DFT results

compound & symmetry & case & functional & remark & surface energy σ [J/m2] \\
\hline
Bi$_{3}$GaO$_{6}$(001) slab & P2$_{1}$/c & 16.2 Å slab & DFT (PBEsol) & doubtful: the cells may differ in a second way, such as a distortion that only some of them made, so their differences needn't come from the stated change & 0.8 \\
CaMg$_{2}$Y$_{3}$(110) slab & P4/mmm & 7.9 Å slab & SG4 & doubtful: it includes the strain energy of another functional's geometry & 0.9 \\
Ba2SnBi2 & Immm & (001) surface, 15.3 Å film & r²SCAN+SOC & - & 0.7 \\
Nb$_{2}$Co$_{7}$(001) slab & C2/m & 11.7 Å slab & r2SCAN meta-GGA & doubtful & 2.6 \\